Simulation summary

crystal	space group	case	theory	remark	result
CaSbO4 (100)	#2	15.4 Å thick	HSE06	-	calculated band gap 4.07 eV
CuRhTi6 (100)	#139	6.4 Å thick	HISS	-	work function 4.04 eV
Nb6IrSn	Pm-3	Zn substituting for Sn, 1 in 4	vdW-DF3-opt2	-	density of states within about 0.4 eV of the Fermi level 1.035 states/eV per atom
Pd3Co (11-20)	#166	6.7 Å thick	GAM	-	surface energy 1.39 J/m²
CuZnAs	F-43m	-	PET-OMAD-S (machine-learned potential)	-	formation energy -0.04 eV per atom
Au4NiY5	#123	-	r²SCAN+rVV10	-	formation energy -0.79 eV per atom
MoTa4 (0001)	#166	9.4 Å thick	MS0	-	work function 3.64 eV
Mg2PdO4	Imma	neutral Mg vacancy (4-fold site), 56-atom cell, from the pure elements	MACE-MPA-0 (machine-learned potential)	-	formation energy 6.65 eV
Ti5C4N	#166	substitutional oxygen impurity at the nitrogen site, 1 out of 4	r2SCAN	-	substitution energy -1.88 eV
InSn3	I4/mmm	-	PBEsol	-	volume 26.3 Å³ per atom
Ga3V5	#69	neutral gallium vacancy (10-fold site), 32-atom supercell, V-rich conditions	r²SCAN+SOC	doubtful: it includes the strain energy of another functional's geometry	formation energy 3.13 eV
Mg5SSe4	Immm	(010) surface, 5.4 Å film	HSE06	-	mean distance to the nearest neighbour 2.604 Å; distance between the film's outermost nuclei 3.219 Å; shortest distance between two atoms 2.498 Å